DFT results

r2SCAN+D3(BJ) run on Zn3Al2Sn3N8 (space group No. 81) finished: calculated largest energy gap near the Fermi level = 1.024 eV, calculated energy separation between the highest filled and lowest empty states = 1.024 eV
r2SCANh run on Al2BP2As (space group No. 156), Sb replacing As (SbAs) (next to 4 Al), 1 in every 8 substituted finished: calculated largest energy gap near the Fermi level = 0.832 eV, calculated energy separation between the highest filled and lowest empty states = 0.832 eV
HISS run on InBiO4 (space group No. 65) finished: calculated min. direct gap = 1.654 eV, directionally averaged hole effective mass (harmonic mean) = 1.502 m0
DFT (PBEsol) run on Ta3Nb4Rh, (110) film, about 9 Å thick, with Zr for the outermost Nb finished: electron work function = 4.3 eV